Calculated properties

With PBEsol, we obtain for the band of the wag of H bonded to two Si (mixed with the rock of SiH2 bonded to Ge and Si; wag of SiH2 bonded to Si; one mode per cell) at the reacting site after the step Si2H6(g) → Si2H5* + H* (at the two atoms of one dimer (bare Si and bare Ge)) on clean 2×1-reconstructed Si(001) surface (cell area 2.4 nm²) (remark: not checked against measurements; the product may have lower forms; rough, from few k-points) an in-plane infrared intensity I<sub>x</sub> + I<sub>y</sub> per cell of 75 km/mol.
Calculations on the band of the Zr-Cl stretch of Cl bonded to Zr (mixed with the skeletal bend at Hf bonded to five O; one mode per cell) at the reacting site after the step Hf-O-H* + ZrCl4 → Hf-O-ZrCl3* + HCl (earlier: HfCl4 binds at O-H and loses Cl as HCl, then H2O replaces the grafted group's Cl with OH, releasing HCl (three times)) on SiO<sub>2</sub>(101) (α-cristobalite, 4.9 single silanols/nm²) (cell area 1.6 nm²) with PBEsol (remark: not checked against measurements; the product may have lower forms; less sure, as it couples to atoms that were held; rough, from few k-points) yield an in-plane infrared intensity I<sub>x</sub> + I<sub>y</sub> per cell of 69 km/mol.